Simulation summary

Al2PAs in R3m, +1.5% uniaxial deformation along [11-20], cell otherwise fixed by HSE06@PBE -> calculated electronic band gap 2.05 eV
HfZrSn2Se8 in C2, under biaxial strain of -3% in the (010) plane by PBE (remark: doubtful) -> harmonic average of the effective mass of holes over crystal directions 0.659 m_e